{"formula": "an O vacancy with added NH near the interface of amorphous HfO2 on amorphous In2O3", "case": "2.0 Å into the amorphous HfO2 from interface 1", "xc": "TASK", "remark": "one site in one model; shallow levels aren't counted; the passivant doesn't stay bonded at the defect; includes a wider rearrangement of the stack", "equilibrium trap charge state with E_F at E_v of a-In₂O₃ [e]": 4, "q(E_F = E_CBM), a-In₂O₃ [e]": 0.00}